First-principles data

Task: estimate the DFT (LDA) result for Ga_In in chalcopyrite copper indium telluride (1/8 substitution) (remark: doubtful: it includes the strain energy of another functional's geometry).
Answer: substitutional energy 0.0 eV

Task: estimate the DFT-PBEsol result for the (100) surface of Co3PdNi3 (space group I4mm) (5.0 Å film).
Answer: E_vac − E_F 4.9 eV

Task: estimate the r2SCAN+rVV10 result for Fe_Co in cobalt tin fluoride CoSnF6 (space group No. 148) (1/4 substitution) (remark: doubtful: it includes the strain energy of another functional's geometry).
Answer: substitutional energy 0.0 eV

Q: What does DFT-PBEsol give for the Ag2HgSiSe3Te(010) surface (space group No. 8) (8.3 Å slab)?
A: The electron affinity χ is 4.3 eV.

Q: What does DFT-PBEsol give for a (110)-oriented surface of Zr-Al compound Zr2Al3 (space group No. 83) (4.7 Å slab)?
A: The electronic density of states near the Fermi level (within about 0.2 eV) is 1.038 states/eV per atom.

Task: estimate the PET-OMAD-S (machine-learned potential) result for NaSrPb3B3N6 (space group R-3m).
Answer: formation energy from the elements -0.4 eV atom⁻¹

Task: estimate the MS1 result for V_Cl^0 in potassium lithium copper chloride KLiCu2Cl4 (space group No. 23) (32-atom supercell, elemental reference states) (remark: doubtful: it includes the strain energy of another functional's geometry).
Answer: formation enthalpy 4.0 eV

Task: estimate the r2SCAN+SOC result for a (110)-oriented surface of Ti-W-Cu compound Ti2WCu (space group No. 123) (4.5 Å slab).
Answer: surface energy 2.2 J m-2

Q: What does EAM (force field) give for the (10-10) surface of TiCu3Al2 (space group P63/mmc) (7.1 Å film)?
A: The surface energy is 1.4 J m-2.

Task: estimate the r2SCAN-L result for V_P^0 in In6P2As3Sb (space group No. 10) (24-atom supercell, elemental reference states) (remark: doubtful: it includes the strain energy of another functional's geometry).
Answer: formation enthalpy 0.0 eV

Q: What does DFT (r2SCAN) give for the actinium copper fluoride AcCuF6 (space group No. 166)?
A: The electron effective mass is 1.39 m_0.

Q: What does r2SCANh give for a neutral Na vacancy (site 1 of 5) in Na4NiTeO6 (space group P-1) (48-atom cell)?
A: The computed largest gap near E_F is 2.557 eV, the computed occupied-unoccupied gap is 0.495 eV, the total spin moment m_s of the cell is 7 μB and the largest single-site spin moment (m_max) is 1.690 μB.

Task: estimate the PET-MAD-S 1.6 (machine-learned potential) result for ScIrSn (space group P-62m).
Answer: second-order elastic constant C44 81.15 GPa, Poisson's ratio ν_H in the Hill approximation 0.300, polycrystalline longitudinal sound velocity 4.396 km s⁻¹, transverse sound velocity v_t of the polycrystalline aggregate 2.350 km s⁻¹ and Debye temperature Θ_D from the average sound velocity 294.5 K

Q: What does hybrid DFT (HSE06) give for I_S (site 2 of 2) in potassium cadmium tin sulfide K2CdSnS4 (space group No. 5) (6.25% I-doped)?
A: The computed largest gap near E_F is 1.250 eV, the computed occupied-unoccupied gap is 1.012 eV, the total spin moment m_s of the cell is 1 μB and the largest single-site spin moment (m_max) is 0.198 μB.
In experiments on undoped K2CdSnS4 (monoclinic), the band gap is 2.2 eV.

Task: estimate the DFT-PBEsol result for Ga2SSeTe (space group No. 8).
Answer: K_0 30 GPa

Task: estimate the hybrid DFT (HSE06) result for the hafnium titanium nickel silicide Hf2TiNi4Si4 (space group No. 71).
Answer: electronic density of states near the Fermi level (within about 0.4 eV) 0.245 states/eV per atom